Computed values

compound  symmetry  functional  cell volume per atom [Å3/atom]
LuCo4B4  P42/nmc, #137  DFT (r2SCAN)  9.4